Relaxed structures from a DFT study of interstitial H near the interface of amorphous La2O3 on amorphous SiO2

They can include metastable forms and reference structures, such as a clean host or a free molecule. Learned potentials proposed many of the starting structures, and made any amorphous part.

A periodic cell (HLa36O124Si35, charge +2, net moment 1 μB), relaxed in r2SCAN:
196
Lattice="11 0 0 0 11 0 0 0 26.0342" pbc="T T T"
O 4.587 5.737 0.028
La 4.929 10.415 0.017
Si 1.387 3.869 0.054
O 5.742 8.068 0.271
O 0.951 8.163 0.358
La 1.367 0.834 0.454
O 7.435 10.831 0.608
La 8.748 2.952 0.717
O 10 0.419 0.801
O 2.758 3.315 0.804
La 10.377 6.374 0.856
O 0.146 3.325 0.952
O 3.065 10.448 1.107
La 2.853 7.031 1.351
O 6.103 3.185 1.516
O 8.777 4.958 2.173
La 7.283 8.887 2.403
O 5.425 10.468 2.435
O 0.963 6.044 2.581
O 9.584 8.341 2.617
O 8.64 1.99 2.812
La 6.459 5.193 2.794
O 4.12 5.708 2.924
O 1.323 0.864 2.978
La 2.684 3.836 3.232
La 6.428 1.437 3.313
La 10.074 10.973 3.255
O 2.751 8.288 3.397
La 3.204 10.591 3.46
O 6.486 7.407 4.019
O 4.034 2.188 4.1
La 9.686 3.874 4.149
La 0.256 7.545 4.185
O 7.961 10.256 4.322
O 6.926 3.812 4.542
O 1.013 3.637 4.823
La 4.088 7.125 4.929
O 10.105 1.621 5.024
O 0.349 9.81 5.028
O 3.628 4.923 5.604
O 10.062 5.764 5.601
O 6.163 1.095 5.74
La 1.256 1.454 5.703
La 5.164 3.196 6.016
La 7.564 8.526 6.005
O 1.864 7.349 6.087
O 3.016 10.702 6.126
La 8.411 1.029 6.391
La 1.488 5.092 6.722
O 5.423 8.151 6.818
H 5.998 5.662 7.081
La 1.357 9.362 7.077
La 5.006 10.599 7.535
O 1.665 2.763 7.629
O 8.755 3.087 7.597
O 7.457 10.305 7.638
O 9.117 7.997 7.734
O 10.691 0.315 7.805
O 6.232 5.123 7.85
La 8.939 5.658 7.756
O 5.107 2.054 8.258
O 10.949 5.141 8.587
O 3.123 9.149 8.655
O 2.884 5.413 8.881
La 10.698 2.598 9.038
La 4.573 7.05 9.091
La 9.352 9.882 9.18
La 7.104 2.974 9.273
La 3.237 2.975 9.357
O 5.003 9.402 9.79
O 8.874 1.44 10.061
O 8.332 4.771 10.06
La 1.155 5.968 10.473
O 0.224 8.886 10.55
O 2.5 1.185 10.748
O 1.141 3.631 10.676
La 2.61 9.831 10.947
O 5.99 6.774 11.105
O 3.104 7.317 11.146
O 8.438 9.865 11.409
O 4.108 3.818 11.52
O 6.485 2.43 11.555
La 6.302 8.959 11.772
La 7.966 5.45 12.134
La 8.504 1.209 12.273
Si 5.343 3.203 12.399
La 1.963 2.589 12.533
O 4.661 10.541 12.47
O 10.588 6.315 12.618
La 10.243 8.826 12.692
La 4.196 6.152 12.815
O 0.007 1.475 13.036
O 5.955 4.496 13.148
O 1.861 5.087 13.107
O 1.52 9.763 13.139
O 8.825 3.447 13.203
O 8.111 7.687 13.339
O 4.568 2.11 13.374
Si 4.667 0.507 13.744
Si 0.516 5.676 13.8
O 5.632 7.77 13.9
O 9.473 10.73 14.026
Si 10.571 0.824 14.477
O 3.28 0.292 14.564
O 6.068 0.329 14.582
Si 7.087 7.79 14.613
Si 2.018 10.254 14.589
Si 9.418 3.553 14.701
O 10.715 4.554 14.667
O 0.935 6.896 14.85
O 0.816 0.13 15.279
O 9.892 2.097 15.271
O 3.479 6.37 15.4
O 2.497 8.934 15.41
O 7.333 9.176 15.417
O 8.234 4.129 15.657
O 7.392 6.603 15.671
Si 2.193 7.39 15.747
Si 6.669 10.554 15.902
O 5.61 4.788 16.153
Si 7.204 5.16 16.362
Si 4.197 5.429 16.589
O 7.775 0.445 16.672
O 3.081 4.311 16.939
O 5.418 10.276 16.885
O 2.043 7.32 17.358
O 0.942 2.909 17.733
O 4.446 6.425 17.837
Si 8.255 1.173 18.033
O 7.567 5.181 17.951
O 9.863 1.358 18.106
O 7.53 2.613 18.177
Si 2.36 3.542 18.173
Si 3.299 7.44 18.404
Si 5.157 9.894 18.432
O 3.879 8.924 18.499
O 3.391 2.384 18.616
Si 10.725 2.571 18.756
O 9.728 3.849 18.915
Si 8.106 3.961 18.88
O 6.498 9.173 19.038
O 4.814 0.238 19.265
O 7.836 0.356 19.352
O 1.967 4.545 19.392
Si 3.741 1.318 19.778
O 2.849 6.954 19.85
Si 7.578 9.918 20.003
O 0.342 2.188 20.216
O 2.402 0.545 20.255
O 9.02 9.208 20.252
O 7.57 4.074 20.403
Si 2.506 5.54 20.543
O 4.373 2.177 21.006
Si 1.075 1.013 21.07
O 3.85 4.842 21.107
O 0.326 8.215 21.224
O 0.016 10.81 21.168
Si 10.241 9.411 21.325
O 6.796 10.12 21.402
O 1.481 5.93 21.748
Si 4.381 3.537 21.873
Si 7.434 3.802 21.982
Si 1.33 7.478 22.262
O 2.861 8.081 22.274
O 8.006 2.341 22.45
O 5.864 3.837 22.415
O 1.615 1.534 22.513
O 8.153 4.978 22.81
O 9.55 9.4 22.78
Si 6.304 10.063 22.902
O 3.475 3.33 23.211
O 4.756 9.664 23.161
Si 3.876 8.329 23.484
O 6.393 0.522 23.607
Si 2.441 2.162 23.757
O 4.915 7.149 23.842
O 0.819 7.748 23.776
O 7.172 8.998 23.756
Si 7.581 1.628 23.853
O 9.006 7.104 24.049
Si 8.757 8.68 23.958
Si 8.333 5.638 24.269
O 8.821 0.836 24.561
O 1.336 2.928 24.701
O 3.366 1.297 24.771
O 0.982 10.313 24.774
O 7.034 2.698 24.904
O 3.05 8.62 24.871
O 6.894 5.899 25.016
Si 1.341 8.791 24.964
O 9.259 4.85 25.289
Si 5.558 6.789 25.314
O 9.176 9.285 25.401
La 4.899 3.468 25.628
O 1.419 5.447 25.9
Si 8.858 10.822 25.876

A periodic cell (HLa36O124Si35, charge +1), relaxed in r2SCAN:
196
Lattice="11 0 0 0 11 0 0 0 26.0342" pbc="T T T"
La 4.78 10.332 0.035
Si 1.264 3.883 0.07
O 5.592 7.999 0.165
La 1.235 0.823 0.426
O 0.913 8.129 0.372
O 7.266 10.931 0.659
O 9.856 0.43 0.836
La 8.579 2.992 0.797
O 2.658 3.347 0.782
La 10.271 6.401 0.943
O 0.033 3.325 0.983
O 2.913 10.429 1.102
La 2.821 6.953 1.317
O 6.077 3.218 1.559
O 8.662 4.971 2.273
La 7.236 8.656 2.301
O 5.277 10.168 2.379
O 9.583 8.197 2.585
O 0.824 5.813 2.712
O 1.195 0.876 2.848
O 4.198 5.66 2.797
O 8.527 2.045 2.898
La 6.324 1.124 3.169
La 2.756 3.794 3.153
La 10.016 0.001 3.285
La 6.49 4.897 3.252
O 2.67 8.168 3.36
La 2.994 10.549 3.468
O 4.006 1.944 3.743
La 10.152 3.922 3.926
O 6.559 7.277 4.037
O 7.85 10.216 3.981
La 0.325 7.568 4.223
O 1.262 3.481 4.874
La 4.163 7.11 4.886
O 0.463 9.859 4.944
O 10.036 1.675 5.048
O 6.673 3.383 4.991
O 5.884 0.704 5.542
O 3.814 4.861 5.491
O 10.263 5.631 5.54
La 1.095 1.327 5.934
La 4.63 2.642 5.923
La 7.548 8.781 5.91
La 8.046 1.586 6.118
O 1.984 7.324 6.069
O 2.981 10.857 6.225
La 1.656 5.075 6.73
O 5.42 8.315 6.689
H 6.05 5.151 7.178
La 1.459 9.287 7.209
O 7.661 10.645 7.422
O 9.175 8.14 7.505
O 8.88 3.218 7.639
O 1.841 2.812 7.671
La 9.073 5.767 7.702
La 5.045 10.507 7.668
O 0 0.342 7.95
O 6.449 5.32 8.043
O 5.262 2.089 8.194
O 0.098 5.283 8.546
O 3.172 9.194 8.685
O 3.03 5.442 8.867
La 9.29 10.087 9.016
La 10.79 2.703 9.083
La 4.798 7.146 9.092
La 7.199 3.123 9.268
La 3.379 3.037 9.408
O 5.823 9.224 9.605
O 8.985 1.52 10.046
O 8.54 4.841 10.071
La 1.305 6.079 10.44
O 0.409 8.769 10.508
O 1.261 3.7 10.666
O 2.633 1.247 10.778
La 2.617 9.825 10.892
O 3.288 7.417 11.137
O 6.124 6.702 11.19
O 8.628 9.933 11.352
O 6.587 2.503 11.538
O 4.209 3.866 11.569
La 6.472 8.984 11.722
La 8.075 5.479 12.143
La 8.598 1.234 12.244
Si 5.452 3.235 12.428
O 4.763 10.555 12.358
La 2.064 2.635 12.535
O 10.673 6.33 12.595
La 10.33 8.838 12.614
La 4.337 6.197 12.812
O 0.102 1.499 13.015
O 1.954 5.124 13.115
O 1.573 9.741 13.119
O 8.897 3.449 13.22
O 6.061 4.5 13.217
O 4.684 2.099 13.359
O 8.217 7.731 13.356
Si 4.753 0.481 13.657
Si 0.593 5.697 13.781
O 5.721 7.788 13.945
O 9.562 10.751 14.006
O 3.367 0.263 14.479
O 6.133 0.257 14.525
Si 10.662 0.84 14.45
Si 7.182 7.808 14.623
Si 2.093 10.247 14.552
Si 9.5 3.561 14.708
O 10.785 4.579 14.657
O 0.991 6.915 14.843
O 0.916 0.151 15.251
O 10 2.11 15.269
O 3.538 6.378 15.413
O 2.565 8.943 15.404
O 7.418 9.165 15.489
O 7.499 6.59 15.649
O 8.317 4.115 15.691
Si 2.249 7.399 15.736
Si 6.711 10.548 15.886
O 5.672 4.809 16.171
Si 7.276 5.165 16.355
O 7.782 0.497 16.639
Si 4.25 5.435 16.597
O 3.135 4.307 16.945
O 5.451 10.302 16.876
O 2.071 7.319 17.346
O 0.945 2.928 17.72
O 4.473 6.425 17.859
Si 8.253 1.208 18.006
O 7.615 5.214 17.954
O 9.863 1.377 18.096
O 7.54 2.651 18.17
Si 2.359 3.57 18.166
Si 3.317 7.444 18.398
Si 5.144 9.921 18.413
O 3.877 8.938 18.465
O 3.354 2.406 18.666
Si 10.732 2.582 18.747
O 9.745 3.862 18.93
Si 8.125 3.988 18.885
O 6.463 9.203 19.068
O 4.773 0.258 19.247
O 7.811 0.39 19.317
O 1.934 4.601 19.352
Si 3.706 1.32 19.805
O 2.867 6.976 19.852
Si 7.52 9.987 20.021
O 0.338 2.179 20.204
O 2.377 0.531 20.291
O 8.939 9.264 20.322
O 7.579 4.093 20.406
Si 2.476 5.565 20.527
O 4.341 2.162 21.044
Si 1.045 1.014 21.093
O 3.785 4.822 21.107
O 10.976 10.819 21.227
O 0.188 8.207 21.256
Si 10.157 9.443 21.396
O 6.721 10.263 21.398
O 1.434 5.953 21.716
Si 4.341 3.538 21.892
Si 7.407 3.82 21.981
O 2.718 8.178 22.223
Si 1.231 7.484 22.259
O 5.831 3.874 22.384
O 1.565 1.571 22.527
O 7.947 2.35 22.459
O 8.147 4.973 22.824
O 9.473 9.431 22.857
Si 6.181 10.169 22.882
O 4.627 9.758 23.078
O 3.445 3.34 23.238
Si 3.771 8.408 23.4
O 6.256 0.612 23.615
O 4.838 7.233 23.676
O 7.038 9.094 23.733
Si 2.375 2.202 23.783
O 0.748 7.689 23.79
Si 7.484 1.671 23.868
Si 8.603 8.732 23.996
O 8.812 7.151 24.08
Si 8.202 5.654 24.288
O 8.689 0.835 24.582
O 1.239 2.972 24.695
O 3.258 1.311 24.802
O 2.974 8.641 24.82
O 0.842 10.258 24.768
O 6.968 2.765 24.906
O 6.693 5.831 24.905
Si 1.26 8.754 24.967
Si 5.383 6.768 25.159
O 9.098 4.927 25.377
O 8.957 9.307 25.475
La 4.845 3.499 25.692
O 4.305 5.745 25.779
O 1.277 5.462 25.948
Si 8.69 10.866 25.927

A periodic cell (HLa36O124Si35, charge +1), relaxed in r2SCAN:
196
Lattice="11 0 0 0 11 0 0 0 26.0342" pbc="T T T"
Si 1.412 3.867 0.078
O 4.635 5.798 0.133
La 4.854 10.497 0.053
O 0.851 8.124 0.329
O 5.713 8.16 0.268
La 1.315 0.816 0.463
O 7.356 10.922 0.546
O 9.913 0.503 0.816
La 8.649 2.992 0.77
La 10.434 6.198 0.815
O 2.715 3.27 0.894
O 0.07 3.486 0.901
O 2.975 10.351 1.127
La 2.835 7.15 1.36
O 6.016 3.271 1.551
O 8.725 5.02 2.154
La 7.234 9.13 2.439
O 5.347 10.66 2.449
O 0.934 6.102 2.593
La 6.354 5.389 2.721
O 1.239 0.945 2.828
O 8.524 2.103 2.861
O 4.042 5.83 2.944
O 9.539 8.649 2.995
La 10.053 0.127 3.292
La 2.603 4 3.363
O 2.62 8.326 3.373
La 6.352 1.595 3.465
La 3.077 10.626 3.512
O 6.397 7.59 3.9
La 0.317 7.671 4.19
La 9.448 4.068 4.285
O 7.892 10.466 4.361
O 3.515 2.173 4.498
O 6.736 3.996 4.462
O 0.841 3.913 4.902
O 10.075 1.785 5.015
La 4.061 7.335 4.979
O 0.714 10.109 4.986
O 9.434 6.154 5.473
O 3.605 5.076 5.595
La 1.226 1.677 5.653
O 6.208 1.415 5.799
La 7.924 8.386 5.812
O 3.684 9.742 5.924
La 5.209 3.494 6.237
O 1.779 7.424 6.161
La 8.424 1.043 6.425
La 1.602 5.166 6.881
O 5.877 7.404 6.864
H 6.088 6.445 6.993
La 1.563 9.559 7.064
O 8.761 3.195 7.521
O 7.525 10.167 7.461
O 1.616 2.788 7.628
La 5.111 10.605 7.605
O 10.659 0.38 7.69
O 9.248 8.002 7.736
La 8.845 5.703 7.877
O 6.291 4.946 7.997
O 5.148 1.988 8.327
O 10.954 5.151 8.611
O 2.908 10.82 8.576
O 2.926 5.325 8.855
La 10.605 2.688 9.006
La 9.461 9.882 9.084
La 4.831 6.605 9.21
La 7.054 3.037 9.287
La 3.121 2.342 9.399
O 5.045 9.004 9.644
O 8.851 1.381 9.961
O 8.517 4.676 10.168
O 0.376 8.915 10.418
La 1.298 5.762 10.514
O 1.178 3.428 10.699
La 2.764 9.753 10.789
O 3.211 7.142 11.131
O 2.637 1.018 11.205
O 6.142 6.548 11.174
O 8.525 9.786 11.302
O 4.142 3.702 11.443
O 6.528 2.356 11.554
La 6.381 8.847 11.599
La 8.528 1.115 12.178
La 8.049 5.357 12.215
Si 5.357 3.121 12.364
O 4.881 10.485 12.363
O 10.648 6.259 12.634
La 10.342 8.775 12.556
La 1.988 2.535 12.684
La 4.277 6.082 12.861
O 10.981 1.388 12.969
O 1.917 5.042 13.129
O 1.617 9.584 13.052
O 8.832 3.307 13.229
O 5.957 4.396 13.16
O 8.196 7.678 13.302
O 4.618 2.029 13.37
Si 4.767 0.415 13.657
Si 0.557 5.606 13.814
O 5.701 7.741 13.856
O 9.511 10.606 13.985
Si 10.598 0.713 14.407
O 3.382 0.122 14.453
Si 2.091 10.129 14.481
O 6.138 0.263 14.56
O 10.765 4.429 14.624
Si 7.159 7.763 14.558
Si 9.465 3.423 14.701
O 0.956 6.775 14.918
O 0.906 0.055 15.146
O 9.964 1.976 15.27
O 3.532 6.315 15.423
O 2.515 8.847 15.394
O 7.371 9.099 15.459
O 7.465 6.511 15.562
O 8.305 4.036 15.676
Si 2.225 7.314 15.761
Si 6.709 10.498 15.888
O 5.667 4.741 16.16
Si 7.271 5.106 16.32
Si 4.253 5.372 16.602
O 7.795 0.397 16.692
O 3.133 4.25 16.94
O 5.439 10.249 16.864
O 2.086 7.258 17.374
O 0.965 2.861 17.723
O 7.631 5.169 17.913
O 4.488 6.36 17.862
Si 8.265 1.147 18.042
O 9.877 1.321 18.133
O 7.558 2.598 18.178
Si 2.37 3.519 18.172
Si 3.344 7.389 18.409
Si 5.175 9.867 18.405
O 3.914 8.878 18.483
O 3.389 2.376 18.674
Si 10.749 2.538 18.755
O 9.764 3.824 18.91
Si 8.143 3.954 18.861
O 6.519 9.159 19.018
O 4.809 0.206 19.243
O 1.935 4.565 19.341
O 7.827 0.356 19.376
Si 3.752 1.278 19.799
O 2.896 6.928 19.866
Si 7.567 9.91 20.01
O 0.381 2.174 20.216
O 2.416 0.504 20.285
O 9.01 9.21 20.271
O 7.603 4.101 20.38
Si 2.484 5.516 20.524
O 4.403 2.111 21.037
Si 1.088 0.996 21.087
O 3.786 4.756 21.091
O 0.318 8.221 21.215
O 0.008 10.812 21.183
Si 10.232 9.413 21.341
O 6.75 10.083 21.392
O 1.457 5.925 21.72
Si 4.379 3.492 21.874
Si 7.427 3.864 21.961
Si 1.318 7.471 22.249
O 2.847 8.076 22.278
O 5.854 3.88 22.361
O 1.621 1.521 22.531
O 7.998 2.421 22.471
O 8.1 5.08 22.775
O 9.544 9.405 22.796
Si 6.279 10.068 22.903
O 3.508 3.28 23.233
O 4.731 9.668 23.184
Si 3.839 8.339 23.507
O 6.383 0.547 23.552
O 7.157 9.004 23.748
Si 7.533 1.679 23.849
Si 2.453 2.133 23.781
O 0.788 7.72 23.756
O 4.864 7.153 23.884
Si 8.74 8.712 23.986
O 9.014 7.14 24.106
Si 8.301 5.681 24.26
O 8.792 0.902 24.541
O 1.368 2.921 24.726
O 3.352 1.252 24.801
O 0.905 10.29 24.763
O 6.935 2.712 24.911
O 2.983 8.625 24.872
O 6.884 5.972 25.029
Si 1.272 8.772 24.953
O 9.206 4.815 25.23
Si 5.55 6.852 25.352
O 9.127 9.358 25.418
La 4.837 3.52 25.702
O 1.534 5.439 25.884
Si 8.799 10.9 25.861

A periodic cell (HLa36O124Si35, charge +1), relaxed in r2SCAN:
196
Lattice="11 0 0 0 11 0 0 0 26.0342" pbc="T T T"
O 4.535 5.813 0.018
Si 1.37 3.903 0.083
O 5.744 8.12 0.262
O 0.928 8.215 0.334
La 1.341 0.857 0.455
O 7.408 10.864 0.542
La 8.716 2.993 0.75
O 9.968 0.463 0.793
O 2.749 3.368 0.831
O 0.124 3.329 0.947
La 10.344 6.441 0.873
O 3.034 10.422 1.061
La 2.808 7.088 1.374
O 6.087 3.322 1.544
O 8.787 5.035 2.158
La 7.243 9.038 2.404
O 5.413 10.616 2.405
O 0.899 6.133 2.587
O 9.529 8.427 2.691
O 8.602 2.074 2.835
La 6.494 5.356 2.786
O 1.298 0.887 2.915
O 4.134 5.82 2.944
La 10.06 0.045 3.265
La 2.784 3.885 3.289
La 6.36 1.594 3.424
O 2.699 8.317 3.419
La 3.196 10.649 3.427
O 6.431 7.564 4.036
O 4.016 2.191 4.074
La 9.737 3.972 4.136
La 0.27 7.625 4.247
O 7.908 10.386 4.325
O 6.957 4.03 4.534
O 1.07 3.704 4.834
La 4.058 7.204 4.948
O 10.162 1.725 4.994
O 0.284 9.887 5.035
O 3.647 5.002 5.61
O 10.044 5.813 5.608
La 1.294 1.525 5.684
O 6.219 1.4 5.821
La 7.698 8.598 5.938
O 3.107 10.653 5.909
La 5.371 3.558 6.225
O 1.891 7.411 6.175
La 8.482 1.095 6.394
La 1.506 5.113 6.784
O 5.465 8.19 6.89
La 1.403 9.506 7.123
O 7.481 10.328 7.499
La 4.948 10.82 7.47
O 1.577 2.74 7.649
O 8.764 3.122 7.599
O 9.069 7.986 7.716
O 10.616 0.331 7.783
La 8.874 5.639 7.795
H 5.633 8.441 7.857
O 6.322 4.937 8.039
O 5.059 2.068 8.313
O 10.955 5.171 8.607
O 2.964 10.225 8.658
O 2.899 5.206 8.889
La 10.609 2.657 9.092
La 9.312 9.882 9.137
La 4.855 6.511 9.196
La 7.072 2.997 9.32
La 3.13 2.748 9.431
O 5.55 8.781 9.459
O 8.85 1.363 10.06
O 8.526 4.639 10.158
La 1.218 5.89 10.486
O 0.278 8.842 10.481
O 1.119 3.568 10.745
La 2.61 9.784 10.864
O 2.522 1.141 11.038
O 3.219 7.225 11.08
O 6.089 6.448 11.213
O 8.479 9.796 11.382
O 4.14 3.781 11.506
O 6.523 2.427 11.597
La 6.348 8.794 11.573
La 8.016 5.319 12.21
La 8.479 1.103 12.267
O 4.827 10.494 12.306
Si 5.343 3.158 12.425
O 10.623 6.263 12.648
La 10.257 8.759 12.632
La 1.944 2.559 12.661
La 4.239 6.097 12.858
O 10.971 1.391 13.015
O 1.909 5.072 13.142
O 1.514 9.607 13.112
O 4.573 2.018 13.347
O 8.82 3.307 13.263
O 5.926 4.404 13.263
O 8.136 7.633 13.313
Si 4.733 0.403 13.62
Si 0.545 5.619 13.824
O 5.643 7.741 13.884
O 9.498 10.625 14.057
O 3.353 0.112 14.426
O 6.108 0.251 14.52
Si 10.591 0.734 14.462
Si 2.049 10.143 14.525
O 10.762 4.44 14.639
Si 7.103 7.757 14.572
Si 9.457 3.446 14.731
O 0.934 6.796 14.926
O 0.898 0.087 15.216
O 9.955 2.003 15.31
O 3.511 6.32 15.434
O 2.501 8.857 15.413
O 7.347 9.112 15.44
O 7.417 6.538 15.61
O 8.3 4.074 15.697
Si 2.208 7.32 15.774
Si 6.688 10.513 15.867
O 5.651 4.738 16.195
Si 7.249 5.123 16.35
O 7.776 0.433 16.648
Si 4.239 5.385 16.615
O 5.433 10.274 16.864
O 3.116 4.27 16.962
O 2.069 7.27 17.386
O 0.958 2.881 17.734
O 7.617 5.184 17.942
O 4.48 6.385 17.864
Si 8.256 1.165 18.007
O 9.867 1.336 18.111
O 7.548 2.613 18.168
Si 2.365 3.528 18.191
Si 3.334 7.41 18.413
Si 5.171 9.883 18.406
O 3.904 8.9 18.478
O 3.385 2.378 18.671
Si 10.738 2.544 18.755
O 9.752 3.828 18.919
Si 8.133 3.959 18.873
O 6.511 9.162 19.019
O 4.813 0.217 19.254
O 7.821 0.357 19.328
O 1.944 4.559 19.379
Si 3.755 1.292 19.806
O 2.888 6.944 19.867
Si 7.583 9.918 19.983
O 0.365 2.168 20.212
O 9.033 9.225 20.227
O 2.421 0.519 20.297
O 7.596 4.092 20.395
Si 2.504 5.532 20.541
O 4.404 2.139 21.036
Si 1.09 1.009 21.094
O 3.834 4.796 21.084
O 0.323 8.213 21.203
O 0.025 10.81 21.192
Si 10.242 9.412 21.317
O 6.804 10.114 21.383
O 1.487 5.937 21.747
Si 4.391 3.519 21.875
Si 7.442 3.839 21.975
Si 1.331 7.491 22.251
O 2.856 8.104 22.253
O 5.87 3.864 22.389
O 1.619 1.561 22.528
O 8.017 2.388 22.457
O 8.137 5.025 22.808
O 9.532 9.39 22.759
Si 6.299 10.095 22.881
O 4.745 9.703 23.12
O 3.494 3.337 23.218
Si 3.868 8.37 23.463
O 6.386 0.564 23.557
Si 7.569 1.663 23.848
Si 2.446 2.189 23.777
O 4.914 7.2 23.828
O 0.812 7.773 23.758
O 7.159 9.043 23.757
Si 8.739 8.708 23.959
O 8.971 7.132 24.073
Si 8.301 5.663 24.282
O 8.818 0.863 24.527
O 1.351 2.97 24.713
O 0.961 10.35 24.735
O 3.364 1.316 24.789
O 3.035 8.663 24.84
O 7.001 2.709 24.912
Si 1.328 8.832 24.94
O 6.851 5.915 25.017
O 9.228 4.877 25.297
Si 5.534 6.843 25.313
O 9.183 9.324 25.387
La 4.889 3.542 25.675
Si 8.846 10.862 25.849
O 1.381 5.481 25.926
La 4.905 10.483 26.03

A periodic cell (HLa36O124Si35, charge -1), relaxed in r2SCAN:
196
Lattice="11 0 0 0 11 0 0 0 26.0342" pbc="T T T"
Si 1.259 3.901 0.069
La 4.823 10.441 0.113
O 5.642 8.09 0.24
O 0.88 8.193 0.322
La 1.242 0.884 0.472
O 7.317 10.834 0.551
O 9.879 0.427 0.837
La 8.608 2.989 0.82
O 0.003 3.261 0.86
O 2.617 3.4 0.878
La 10.211 6.471 0.899
O 2.936 10.509 1.117
La 2.72 6.935 1.359
O 5.987 3.233 1.591
O 8.668 4.965 2.194
O 9.464 8.347 2.49
La 7.202 9.005 2.468
O 5.317 10.551 2.468
O 0.758 6.071 2.574
O 1.172 0.969 2.881
O 8.504 2.018 2.886
La 6.361 5.286 2.882
O 4.017 5.686 2.903
O 2.656 8.278 3.248
La 10.006 0.091 3.3
La 2.628 3.792 3.43
La 6.23 1.526 3.51
La 2.986 10.582 3.508
O 6.368 7.476 3.971
O 3.863 2.064 4.184
La 0.162 7.643 4.162
La 9.535 3.994 4.273
O 7.955 10.2 4.411
O 6.872 3.912 4.582
La 4.029 7.311 4.927
O 0.555 9.943 4.95
O 0.913 3.754 5.013
O 10.043 1.696 5.054
O 9.437 6.064 5.459
O 3.725 4.976 5.6
O 6.193 1.289 5.832
O 1.725 7.206 5.792
La 1.056 1.403 5.924
O 3.479 9.757 5.857
La 7.655 8.347 6.018
La 5.342 3.516 6.355
La 8.395 1.026 6.497
La 1.728 5.118 6.878
O 5.568 7.95 6.903
La 1.663 9.138 7.152
La 5.087 10.467 7.546
O 10.658 0.296 7.646
O 8.753 3.137 7.564
O 7.549 10.203 7.62
O 1.556 2.732 7.729
La 8.845 5.634 7.793
O 9.133 7.935 7.876
O 6.42 4.956 8.05
O 5.223 1.932 8.356
H 3.561 4.583 8.49
O 0.02 5.208 8.54
O 2.471 7.224 8.482
O 2.905 10.72 8.572
La 4.855 6.774 8.932
La 9.484 9.864 9.105
La 10.623 2.876 9.193
La 7.068 3.014 9.336
La 3.161 2.236 9.369
O 5.097 9.074 9.714
O 8.927 1.371 10.021
O 8.711 4.548 10.186
La 1.242 6.275 10.317
O 0.376 8.65 10.515
O 1.308 3.602 10.672
La 2.862 9.714 10.761
O 6.245 6.557 11.091
O 2.616 0.984 11.203
O 3.279 7.156 11.197
O 8.596 9.776 11.364
O 4.213 3.662 11.456
O 6.568 2.281 11.587
La 6.428 8.812 11.586
La 8.57 1.098 12.205
La 8.111 5.367 12.15
Si 5.42 3.089 12.381
O 4.911 10.474 12.369
La 2.02 2.643 12.593
O 10.75 6.29 12.603
La 10.372 8.772 12.651
La 4.324 6.027 12.788
O 0.018 1.451 12.976
O 6.055 4.372 13.136
O 1.654 9.609 13.076
O 8.854 3.33 13.242
O 2.011 5.052 13.271
O 4.66 2.027 13.4
O 8.268 7.633 13.357
Si 4.809 0.411 13.654
Si 0.617 5.64 13.816
O 5.75 7.703 13.848
O 9.58 10.655 14.049
Si 10.665 0.783 14.419
O 3.463 0.103 14.5
O 6.197 0.264 14.544
Si 2.136 10.168 14.493
O 10.75 4.518 14.636
Si 7.19 7.742 14.569
Si 9.489 3.471 14.704
O 0.961 6.841 14.92
O 0.98 0.134 15.156
O 10.028 2.042 15.291
O 3.556 6.362 15.422
O 2.521 8.895 15.442
O 7.399 9.094 15.457
O 7.476 6.534 15.631
O 8.318 4.048 15.699
Si 2.244 7.351 15.756
Si 6.753 10.501 15.869
O 5.673 4.75 16.159
Si 7.278 5.11 16.337
Si 4.265 5.408 16.586
O 7.846 0.401 16.665
O 3.142 4.291 16.943
O 5.488 10.276 16.863
O 2.101 7.265 17.375
O 0.981 2.89 17.725
O 7.618 5.167 17.939
O 4.514 6.386 17.856
Si 8.295 1.157 18.012
O 9.904 1.332 18.128
O 7.579 2.602 18.152
Si 2.382 3.558 18.171
Si 3.364 7.41 18.397
Si 5.185 9.894 18.395
O 3.923 8.905 18.458
O 3.398 2.412 18.674
Si 10.765 2.557 18.75
O 9.773 3.837 18.899
Si 8.15 3.948 18.865
O 6.51 9.177 19.039
O 4.806 0.233 19.226
O 7.835 0.373 19.34
O 1.94 4.6 19.342
Si 3.752 1.304 19.794
O 2.927 6.954 19.86
Si 7.571 9.945 20.005
O 0.382 2.192 20.215
O 9.012 9.235 20.24
O 2.413 0.527 20.267
O 7.626 4.058 20.389
Si 2.502 5.549 20.525
O 4.4 2.129 21.033
Si 1.091 1.013 21.087
O 3.804 4.777 21.072
O 0.286 8.221 21.195
O 0.016 10.821 21.172
Si 10.221 9.43 21.328
O 6.782 10.17 21.389
O 1.473 5.96 21.716
Si 4.379 3.512 21.874
Si 7.438 3.83 21.975
Si 1.3 7.507 22.246
O 2.808 8.148 22.23
O 5.861 3.882 22.342
O 1.624 1.546 22.52
O 7.989 2.383 22.487
O 8.132 5.027 22.787
O 9.51 9.422 22.765
Si 6.257 10.118 22.886
O 4.702 9.724 23.074
O 3.487 3.322 23.211
Si 3.816 8.41 23.45
O 6.338 0.577 23.57
O 0.782 7.775 23.746
O 7.12 9.037 23.719
Si 2.426 2.189 23.785
O 4.84 7.218 23.79
Si 7.511 1.678 23.887
Si 8.7 8.714 23.947
O 8.948 7.139 24.025
Si 8.258 5.678 24.267
O 8.749 0.873 24.573
O 1.324 2.989 24.68
O 0.888 10.348 24.731
O 3.326 1.329 24.812
O 2.987 8.708 24.824
O 6.919 2.733 24.922
O 6.802 5.966 24.948
Si 1.276 8.838 24.949
O 9.137 4.885 25.311
Si 5.458 6.829 25.273
O 9.115 9.324 25.379
La 4.777 3.471 25.772
O 1.239 5.471 25.89
Si 8.763 10.846 25.883
O 4.471 5.759 25.963
